Computed values

Crystal & System & Method & Remark & Core-level Ge 3d5/2 binding-energy shift (relative to Ge bonded to 4 Cl in gaseous GeCl4, after adding the adsorbate-free surface's work function) [eV] \\
\hline
clean C54-TiSi$_{2}$(001) & Ge atom (bonded to 2 Si of the surface) of reacted GeCl4 (split into Ge (on Si) and 4 × Cl (on Ti)), coverage 0.64 per nm² & RPBE ΔSCF on r2SCAN+rVV10 geometries & not checked against measurements; the thin slab distorts; the surface is metastable, as it has a lower form; a 3p hole stands in for the 3d one; other products may be lower & -6.46 \\